compound  system  method  remark  result
fcc Cu Σ9 (221)[1-10] symmetrical tilt grain boundary with Hf impurity  solute concentration at the boundary of 1 atom/0.77 nm²  r2SCAN  not checked against measurements  surface segregation energy from a substitutional site in bulk Cu, solute left at its as-cleaved site (negative if bound) 0.03 eV
Ge at the coincidence interface of Cu(111) with Ta-terminated WC-type TaN(0001)  one solute atom per 0.66 nm², matched at 4:3 surface cells, rotated by 30°, TaN strained by -0.6% and -0.6%  r2SCAN  not checked against measurements; an idealized interface, with no sites tried inside the TaN; the host has moments that may be an artifact; the conductor would break within itself first  fracture-surface segregation energy of a solute in Cu, from a bulk substitutional site to the Cu fracture surface, negative if bound -0.84 eV
Al at the coincidence interface of Cu(111) with two sheets of 2H-MoS2  one solute atom per 1.04 nm², with MoS$_2$ strained -0.2% and -0.2% to fit a 19:12 surface-cell match at 6.6° rotation  r2SCAN+rVV10  not checked against measurements; an idealized interface, with no sites tried inside the MoS2  fracture-surface segregation energy of a solute in Cu, from a bulk substitutional site to the Cu fracture surface, negative if bound -0.22 eV
Na at the coincidence interface between Cu(111) and bcc Ta(110)  0.78 nm² of interface per solute atom, supercell with 14:10 surface cells, rotation angle 10.2°, in-plane strains in Ta of 3.1% and -2.7%  r2SCAN  not checked against measurements; an idealized interface, with no sites tried inside the Ta; the conductor would break within itself first  fracture-surface segregation energy of a solute in Cu, from a bulk substitutional site to the Cu fracture surface, negative if bound -2.61 eV